r2SCAN meta-GGA run on Ga4NiCo2 [#139] finished: log-log slope of magnetic moment versus volume = 2.50, incompressibility K = 153 GPa
r2SCAN meta-GGA run on V6Mo5Ge [Immm] finished: atomic volume = 14.2 Å3/atom
r²SCAN+rVV10 run on Sr2RhCu [R3m] finished: free-carrier plasma frequency = 2.46 eV, Fermi velocity v_F (rms) = 3.13 ×10⁵ m/s, λ × ρ_0 = 36.4 ×10⁻¹⁶ Ω m², minimum plasma frequency = 2.26 eV, largest principal plasma frequency = 2.80 eV, best-axis ρλ = 34.2 ×10⁻¹⁶ Ω m²
r2SCAN meta-GGA run on Ag5Pd3 [#65] finished: interband part of Im ε(ω) at a photon energy of 0.5 eV = 7.8, interband part of Im ε(ω) at a photon energy of 0.75 eV = 5.8, interband part of Im ε(ω) at a photon energy of 1 eV = 10, interband part of Im ε(ω) at a photon energy of 1.25 eV = 13, interband part of Im ε(ω) at a photon energy of 1.5 eV = 14, interband part of Im ε(ω) at a photon energy of 2 eV = 13